Ta4VRu5 in P4/mmm by r²SCAN -> average volume per atom 15.3 Å³ per atom
monoclinic K2CuFeC6N6 in C2/m by r²SCAN -> saturation magnetisation μ_0M_s 0.047 T
triclinic C26H24N2O10S2Zn in P-1 by r2SCAN+rVV10 -> electric field gradient (EFG) V_zz at nitrogen nuclei -7.39 ×10²¹ V/m², η_Q(N) 0.09, magnitude of e²qQ/h at the N site 3.65 MHz, highest pure quadrupole resonance frequency of nitrogen 2.83 MHz, electric field gradient (EFG) V_zz at zinc nuclei -4.91 ×10²¹ V/m², η_Q(Zn) 0.25
cubic RhNi4Ti in F-43m by r²SCAN -> ε_2^inter(3 eV) 21, ε_2^inter(5 eV) 7.1
6H-perovskite CaBa3Sb2O9 by r²SCAN -> effective mass of holes in the b direction 4.2 m0, hole effective mass at 4° from the a axis 7.6 m0, valence-band hole effective mass at an angle of 4° to the reciprocal axis c* 14 m0
hexagonal Al2Cu4ZrSr in P-6m2 by r²SCAN -> density of states at the Fermi level 0.37 per eV per atom
Ba5Sr3Ni2 in Ibam by r²SCAN -> average atomic basin volume of barium from Bader analysis 52.1 Å^3, average atomic basin volume of strontium from Bader analysis 50.6 Å^3, average atomic basin volume of nickel from Bader analysis 41.5 Å^3
rhombohedral Rb2CaSe2O6 in R-3m by r²SCAN -> magnitude of e²qQ/h at the O site 8.35 MHz, highest pure quadrupole resonance frequency of oxygen 2.50 MHz